Calculated properties

Calculations on RhTi4S8 (space group C2/m) with r²SCAN (remark: metallic, and in good metals electrons carry most of the heat) yield a B/G ratio of 1.56, a P-wave velocity VP of 6.01 km s⁻¹, a vt of 3.53 km s⁻¹, an average sound velocity of 3.92 km s⁻¹, a θD of 447 K and a κph,min of 1.1 W/m-K.
Calculations on C12H14O2S (space group P2_1) with r2SCAN+rVV10 yield a nearest-neighbour bond length d(C–H) of 1.08 Å, a nearest-neighbour bond length d(C–O) of 1.22 Å, a NN C–C separation of 1.38 Å and a nearest-neighbour bond length d(O–S) of 1.50 Å.